crystal & symmetry & system & functional & remark & result \\
\hline
Mg2Al & Pnma & - & DFT (r2SCAN) & - & mean density of states in a window of roughly ±0.4 eV centred on E$_F$ 0.360 states/eV per atom; energy difference ΔE with respect to the C2/c phase 11.25 meV/atom \\
monoclinic ordered TiV$_2$Mo$_{0.5}$W$_{0.5}$Ge$_2$ & Cm, No. 8 & - & hybrid DFT (HSE06) & - & mean density of states in a window of roughly ±0.4 eV centred on E$_F$ 0.447 states/eV per atom \\
monoclinic Sn$_5$Se$_7$ & C2/m, No. 12 & - & DFT (r2SCAN) & doubtful: the average over energy may be far from the value at the Fermi level itself, and can even change the other way & mean density of states in a window of roughly ±0.4 eV centred on E$_F$ 0.232 states/eV per atom \\
tetragonal CoPbS$_2$ & P4/nmm, No. 129 & spin polarisation off & GAM & - & mean density of states in a window of roughly ±0.4 eV centred on E$_F$ 0.625 states/eV per atom \\
orthorhombic Ni$_7$PdPtFe$_3$ & Fmmm, No. 69 & - & DFT (r2SCAN) & - & mean density of states in a window of roughly ±0.4 eV centred on E$_F$ 0.632 states/eV per atom; degree of spin polarisation around E$_F$ -57.00 %; largest on-site spin moment 3.342 Bohr magnetons \\
orthorhombic ordered SiAs$_{0.5}$P$_{0.5}$ & Amm2, No. 38 & fixed Ge$_2$AsP cell & DFT-PBEsol & - & mean density of states in a window of roughly ±0.4 eV centred on E$_F$ 0.232 states/eV per atom \\
Fe6Si3N2 & R-3m & at 6 GPa & DFT (LDA) & - & mean density of states in a window of roughly ±0.4 eV centred on E$_F$ 0.906 states/eV per atom; degree of spin polarisation around E$_F$ -12.07 %; largest on-site spin moment 1.476 Bohr magnetons \\
TaTi4S7Se3 & P3m1 & on the lattice of TaSn4S7Se3 & HSE06+D3(BJ) & - & mean density of states in a window of roughly ±0.4 eV centred on E$_F$ 0.317 states/eV per atom \\